First-principles data

- CoO$_2$Pt delafossite: DFT-LDA (remark: doubtful) DOS within ~0.2 eV of E$_F$ 0.162 states/eV per atom, average Fermi velocity 6.423 10⁵ m/s
- GeSnS2Se2, sheet, on the lattice of ZrSnS2Se2: DFT (PBEsol) conduction band minimum below the vacuum level 5.81 eV
- As$_2$Ge$_2$STe$_4$ (Cm, #8): DFT (PBEsol) formation energy from the elements -0.02 eV atom⁻¹
- AlCa$_3$Cu$_2$V$_6$ (C2/m, #12): DFT (PBE) magnetization M 0.00 μB/atom